| crystal | space group | system | method | result |
|---|---|---|---|---|
| ordered W₀.₈₇₅Mo₀.₁₂₅ | Im3̄m | - | r2SCAN | V/N 15.9 Å³/atom |
| PdSi₂P₃ | Imm2 | (100)-oriented surface | r2SCAN | work function φ 5.30 eV |
| Y₂ZnRuO₆ | P2₁2₁2₁ | - | r2SCAN | ρ 5.92 g cm⁻³; decomposition energy (negative if stable) 54 meV atom⁻¹; cohesion energy 5.90 eV/atom |
| VTc | Pm-3m | - | r2SCAN | ρ 9.10 g cm⁻³; decomposition energy (negative if stable) -96 meV atom⁻¹; cohesion energy 5.92 eV/atom; D(EF) 0.32 per eV per atom |
| Hf₃GeC₂ | R3̄m | (101̄7)-oriented surface | r2SCAN | surface formation energy 2.11 J/m² |
| Mn2AlGe2 | C2/m | no spin | r2SCAN | V/N 13.9 Å³/atom |
| PmP₂O₆Br | P2₁/c | - | r2SCAN+rVV10 | V/N 18.2 Å³/atom |
| LuY₅Cu₆Ge₆ | P31m | - | r2SCAN+rVV10 | G 55 GPa; modulus of elasticity in tension 138 GPa |